r²SCAN+rVV10+SOC gives an atomically thin sheet of S1 Te1 W1 [R3m] (4-layer-thick film) a cleavage energy of 0.4 J/m2.
r²SCAN+D3(BJ) predicts that a sheet of Sc3CF3 [R-3] (2 layers) has a cleavage energy of 0.5 J/m2.
HSE06+D3 predicts that a sheet of Sn2SSe3 [Pmn21] (2 layers) has a cleavage energy of 0.2 J/m2.
rVV10 gives an atomically thin sheet of S10 Sn2 Ti2 V1 [C2/m] (2-layer-thick film) a cleavage energy of 0.4 J/m2.
r²SCAN+D3(BJ) predicts that an atomically thin sheet of Cl1 Sb1 Se1 [C2/m] (4-layer-thick film) has a cleavage energy of 0.3 J/m2.
r²SCAN+D3(BJ) predicts that an atomically thin sheet of Mo1 Se4 Ti1 [Cm] (3-layer-thick film) has a cleavage energy of 0.5 J/m2.
r²SCAN+D3(BJ)-ATM gives an atomically thin sheet of Pt1 S8 Se2 Sn4 [Cm] (2-layer-thick film) a cleavage energy of 0.2 J/m2.
r²SCAN+D3(BJ) gives a sheet of Hf4S5SeTe2 [Pm] (2 layers) a cleavage energy of 0.3 J/m2.